Zr (zirconium) in #194, vacancy-mediated tin diffusion, Zr-site substitutional–vacancy pair, vacancy also on the Zr site / RPBE on r2SCAN geometries (remark: not checked against measurements) / in-plane migration barrier, (001) plane: 0.83 eV / upper bound on the 3D migration barrier: 1.00 eV / maximum saddle-point energy of the dopant-moving jumps, with the lowest dopant–vacancy pair as zero: 0.83 eV / solute–vacancy binding enthalpy at 0 K (positive when the pair is bound): 0.10 eV
Ta (tantalum) in #229, chromium interstitial migration / PBEsol on r2SCAN geometries (remark: not checked against measurements; activation energies built on it missed their lab check) / migration barrier in all three dimensions: 0.26 eV
TaN in P-62m, Ge migration by the vacancy mechanism, on Ta's site, paired with a vacancy of Ta / optB86b-vdW on r2SCAN geometries (remark: not checked against measurements; a structure wasn't relaxed in its final electronic state; activation energies built on it missed their lab check) / migration energy along [001]: 4.08 eV / upper-bound migration barrier for diffusion in the (001) plane: 5.13 eV / upper bound on the 3D migration barrier: 5.49 eV / maximum saddle-point energy of the dopant-moving jumps, with the lowest dopant–vacancy pair as zero: 0.92 eV
Pd2Si (palladium silicide) in #189, vacancy-mediated tin diffusion, Pd-site substitutional–vacancy pair, vacancy also on the Pd site / RPBE on r2SCAN geometries (remark: not checked against measurements; an upper bound; activation energies built on it missed their lab check) / in-plane migration barrier, (001) plane: 1.19 eV / maximum saddle-point energy of the dopant-moving jumps, with the lowest dopant–vacancy pair as zero: 0.50 eV
diffusion of the pair of substitutional Zn and a vacancy on Al sites along the Σ3 (112)[1-10] symmetric tilt grain boundary in L12 Al3Sc / RPBE (remark: not checked against measurements) / migration barrier along [1-10]: 0.96 eV / migration barrier along [11-1]: 0.85 eV / migration barrier along the easiest direction, referenced to bulk: -0.08 eV / migration barrier in the easiest direction minus the bulk's, plus the segregation energy: -0.31 eV
NbN in P-6m2, Ti migration by the vacancy mechanism, on Nb's site, paired with a vacancy of Nb / optB86b-vdW on r2SCAN geometries (remark: not checked against measurements; activation energies built on it missed their lab check) / in-plane migration barrier, (001) plane: 2.93 eV / upper bound on the 3D migration barrier: 3.36 eV / maximum saddle-point energy of the dopant-moving jumps, with the lowest dopant–vacancy pair as zero: 2.36 eV
diffusion of the pair of substitutional Cl and a vacancy on Rh sites along the Σ3 (111)[1-10] symmetric tilt grain boundary in CsCl-type RhAl / PBEsol (remark: not checked against measurements; a path might leave an antisite behind) / migration barrier along [1-10]: 1.99 eV / migration barrier along [11-2]: 1.99 eV / migration barrier along the easiest direction, referenced to bulk: -1.71 eV / migration barrier in the easiest direction minus the bulk's, plus the segregation energy: -3.29 eV
NbB2 (niobium diboride) in #191, germanium interstitial migration / optB86b-vdW on r2SCAN geometries (remark: not checked against measurements; a lower path may be missing) / in-plane migration barrier, (001) plane: 3.31 eV / upper bound on the 3D migration barrier: 3.53 eV / highest saddle-point energy along the Ge diffusion path relative to bulk Ge: 12.50 eV / activation energy for migration as a true interstitial, with no stop on a host atom's site: 0.45 eV
diffusion of the interstitial O along the coincidence interface of Si-terminated CoSi2(111) with bcc Ta(110), matched at 5:8 surface cells, rotated by 24.7°, Ta strained by 0.5% and -1.5% / RPBE (remark: the same calculation in r2SCAN missed its lab check; an idealized interface) / migration barrier along [-101]: 1.01 eV / migration barrier along [1-21]: 1.01 eV / migration barrier along the easiest direction, referenced to bulk: 0.13 eV / migration barrier in the easiest direction minus the bulk's, plus the segregation energy: -2.47 eV
ZrN (zirconium nitride) in #225, germanium interstitial migration / r2SCAN (remark: not checked against measurements) / migration barrier in all three dimensions: 3.13 eV / highest saddle-point energy along the Ge diffusion path relative to bulk Ge: 11.23 eV
diffusion of the pair of substitutional P and a vacancy on Cu sites along the Σ5 (310)[001] symmetric tilt grain boundary in θ-CuAl2 / r2SCAN (remark: not checked against measurements; a path might leave an antisite behind; a lower path may exist) / migration barrier along [1-30]: 2.45 eV / migration barrier along the easiest direction, referenced to bulk: 0.11 eV / migration barrier in the easiest direction minus the bulk's, plus the segregation energy: -0.55 eV
MoP (molybdenum phosphide) in #187, vacancy-mediated iron diffusion, Mo-site substitutional–vacancy pair, vacancy also on the Mo site / PBEsol on r2SCAN geometries (remark: not checked against measurements; activation energies built on it missed their lab check) / in-plane migration barrier, (001) plane: 3.90 eV / upper bound on the 3D migration barrier: 5.52 eV / maximum saddle-point energy of the dopant-moving jumps, with the lowest dopant–vacancy pair as zero: 1.90 eV
Ta2N (ditantalum nitride) in #162, chromium interstitial migration / RPBE on r2SCAN geometries (remark: not checked against measurements) / in-plane migration barrier, (001) plane: 0.82 eV / migration barrier in all three dimensions: 0.88 eV / highest saddle-point energy along the Cr diffusion path relative to bulk Cr: 6.97 eV / energy cost of the true interstitial over the most stable form, where it replaces a host atom on its site: 0.07 eV / activation energy for migration as a true interstitial, with no stop on a host atom's site: 0.75 eV
diffusion of the pair of substitutional Sn and a vacancy on Si sites in bulk tetragonal MoSi2 / RPBE (remark: the same calculation in r2SCAN missed its lab check) / migration barrier Em: 0.80 eV
W2C (ditungsten carbide) in #162, vacancy-mediated bismuth diffusion, W-site substitutional–vacancy pair, vacancy also on the W site / RPBE on r2SCAN geometries (remark: not checked against measurements; activation energies built on it missed their lab check) / in-plane migration barrier, (001) plane: 4.14 eV / upper bound on the 3D migration barrier: 4.80 eV / maximum saddle-point energy of the dopant-moving jumps, with the lowest dopant–vacancy pair as zero: 4.14 eV
ScAl in Pm-3m, K migration by the vacancy mechanism, on Sc's site, paired with a vacancy of Sc / optB86b-vdW on r2SCAN geometries (remark: not checked against measurements; the whole cell distorts, so it may depend on the cell's size; an upper bound; activation energies built on it missed their lab check) / migration barrier in all three dimensions: 1.82 eV / maximum saddle-point energy of the dopant-moving jumps, with the lowest dopant–vacancy pair as zero: 1.16 eV
Ta2C in P-3m1, Sb migration by the interstitial mechanism / PBEsol on r2SCAN geometries (remark: not checked against measurements) / in-plane migration barrier, (001) plane: 3.28 eV / upper bound on the 3D migration barrier: 4.18 eV / highest saddle-point energy along the Sb diffusion path relative to bulk Sb: 11.28 eV / energy cost of the true interstitial over the most stable form, where it replaces a host atom on its site: 1.10 eV / activation energy for migration as a true interstitial, with no stop on a host atom's site: 2.18 eV
Mo3Si (trimolybdenum silicide) in #223, vacancy-mediated gold diffusion, Mo-site substitutional–vacancy pair, vacancy also on the Mo site / optB86b-vdW on r2SCAN geometries (remark: not checked against measurements; an upper bound; activation energies built on it missed their lab check) / migration energy along [010]: 3.18 eV / upper bound on the 3D migration barrier: 3.49 eV / maximum saddle-point energy of the dopant-moving jumps, with the lowest dopant–vacancy pair as zero: 1.71 eV
bixbyite yttrium oxide, diffusion of the La(Y)-Va(Y) complex, path: the lowest for long-range travel, charge -3 / r2SCAN (remark: not checked against measurements) / diffusion barrier: 2.78 eV
Mo2N (dimolybdenum nitride) in #141, vanadium interstitial migration / RPBE on r2SCAN geometries (remark: not checked against measurements; the host's order may not be its lowest; the perfect host can distort, which makes this less sure; too small to resolve in some methods) / migration energy along [010]: 0.09 eV / migration barrier in all three dimensions: 0.46 eV
CoSi2 in Fm-3m, Pd migration by the vacancy mechanism, starting from Pd on Si's site and a vacancy of Si, whose lowest pair has Pd moved to Co's site / optB86b-vdW on r2SCAN geometries (remark: not checked against measurements; a structure wasn't relaxed in its final electronic state; an upper bound; activation energies built on it missed their lab check) / in-plane migration barrier, (010) plane: 1.56 eV / upper bound on the 3D migration barrier: 1.56 eV / maximum saddle-point energy of the dopant-moving jumps, with the lowest dopant–vacancy pair as zero: 1.56 eV
HfN (hafnium nitride) in #225, vacancy-mediated iron diffusion, Hf-site substitutional–vacancy pair, vacancy also on the Hf site / PBEsol on r2SCAN geometries (remark: not checked against measurements; activation energies built on it missed their lab check) / migration barrier in all three dimensions: 3.13 eV / maximum saddle-point energy of the dopant-moving jumps, with the lowest dopant–vacancy pair as zero: 3.13 eV
Ti3SiC2 (titanium silicon carbide) in #194, vacancy-mediated cadmium diffusion, Si-site substitutional–vacancy pair, vacancy also on the Si site / optB86b-vdW on r2SCAN geometries (remark: not checked against measurements; activation energies built on it missed their lab check) / in-plane migration barrier, (001) plane: 0.77 eV / maximum saddle-point energy of the dopant-moving jumps, with the lowest dopant–vacancy pair as zero: 0.77 eV
diffusion of the O self-interstitial along the Σ13 (510)[001] symmetric tilt grain boundary in rock-salt MgO, charge state q = -2 / r2SCAN (remark: this method missed its lab check; no finite-size charge correction) / migration barrier along [001]: 0.49 eV
V2N (divanadium nitride) in #162, vacancy-mediated antimony diffusion, V-site substitutional–vacancy pair, vacancy also on the V site / r2SCAN (remark: not checked against measurements; activation energies built on it missed their lab check) / migration energy along [001]: 4.22 eV / upper bound on the 3D migration barrier: 4.34 eV / maximum saddle-point energy of the dopant-moving jumps, with the lowest dopant–vacancy pair as zero: 4.20 eV
diffusion of the pair of substitutional Cl and a vacancy on N sites along the Σ3 (111)[1-10] symmetric tilt grain boundary in rock-salt TiN / PBEsol (remark: not checked against measurements) / migration barrier along [1-10]: 3.29 eV / migration barrier along [11-2]: 3.29 eV / migration barrier along the easiest direction, referenced to bulk: -0.17 eV / migration barrier in the easiest direction minus the bulk's, plus the segregation energy: -0.64 eV
diffusion of the interstitial O along the coincidence interface of RhAl(110) with O-terminated α-quartz SiO2(0001), coincidence-site match of 10:6 surface cells, θ = 0°, SiO2 strain 0.9%, -1.1% / r2SCAN (remark: this method missed its lab check; an idealized interface; metastable, as the host can rebuild around the defect; some host atoms leave their sites in the lowest form) / migration barrier along [001]: 1.58 eV / migration barrier along [1-10]: 1.29 eV / migration barrier along the easiest direction, referenced to bulk: 0.84 eV / migration barrier in the easiest direction minus the bulk's, plus the segregation energy: -1.92 eV
diffusion of the interstitial H along the (103)[010] symmetric tilt grain boundary in C11b WSi2 / r2SCAN (remark: not checked against measurements) / migration barrier along [010]: 0.27 eV / migration barrier along [-301]: 0.72 eV / migration barrier along the easiest direction, referenced to bulk: -0.04 eV / migration barrier in the easiest direction minus the bulk's, plus the segregation energy: -0.11 eV
C (carbon) in #227, diffusion of the Bi(C)-Va(C) complex, path: the lowest for long-range travel, charge -1 / r2SCAN (remark: depends on the cell's size) / diffusion barrier: 10.46 eV
ZrSiO4 in I41/amd, Li migration by the interstitial mechanism, path: the lowest for long-range travel along one line, charge +1 / PBEsol (remark: not checked against measurements) / diffusion barrier: 0.06 eV / activation volume for migration (positive when the barrier increases with pressure): -0.4 Å³ / rate of change of the diffusion barrier with equibiaxial tensile strain in the (001) plane: 4 meV/% / minimum strain derivative of the migration barrier over orientations, uniaxial stress along [100] (tensile strain positive): -15 meV/% / maximum strain derivative of the migration barrier over orientations, uniaxial stress along [100] (tensile strain positive): 19 meV/%
Ti2N in P42/mnm, Bi migration by the vacancy mechanism, on Ti's site, paired with a vacancy of Ti / optB86b-vdW on r2SCAN geometries (remark: not checked against measurements; activation energies built on it missed their lab check) / migration energy along [001]: 2.91 eV / upper bound on the 3D migration barrier: 3.44 eV / maximum saddle-point energy of the dopant-moving jumps, with the lowest dopant–vacancy pair as zero: 2.91 eV
TiSi (titanium monosilicide) in #62, lithium interstitial migration, b < c < a / optB86b-vdW on r2SCAN geometries (remark: not checked against measurements) / migration energy along [010]: 1.61 eV / migration barrier in all three dimensions: 2.03 eV / highest saddle-point energy along the Li diffusion path relative to bulk Li: 4.26 eV